Simulation summary

CaMnSe2 [P-3m1]
functional: DFT (r2SCAN)
energy of formation: -1.55 eV/atom

Sr3Ni4Zn2 [C2/m]
functional: DFT (r2SCAN)
mean Bader basin volume (Sr): 20.5 Å³
mean Bader basin volume (Ni): 20.6 Å³
mean Bader basin volume (Zn): 20.3 Å³

K5TaO5 [C2/c]
functional: DFT (r2SCAN)
electron density of states mass: 0.57 m_e
effective density of conduction states at 300 K: 1.1e+19 per cm³
distance to the next conduction band: 0.86 eV
hole mass: 21 m_e
hole density of states mass: 24 m_e
effective density of valence states at 300 K: 3e+21 per cm³

BaPd(SO4)2 [C2/m]
functional: DFT (r2SCAN)
mean Bader basin volume (Ba): 24.4 Å³
mean Bader basin volume (Pd): 20.1 Å³
mean Bader basin volume (S): 3.6 Å³
mean Bader basin volume (O): 15.9 Å³